Simulation summary

Co guest atoms at the symmetric (112̄4)[11̄00] tilt boundary of hcp Ru, occupying Ru lattice sites, 1.55 solutes per nm² | DFT-PBEsol (remark: the functionals differ on the solute's moment) | Co impurity moment 0.00 μ_B
Co in fcc Rh (at the Σ7 (321)[1̄11] STGB), occupying Rh lattice sites, 3.7 solutes per nm² | DFT (LDA) | Co impurity moment 1.22 μ_B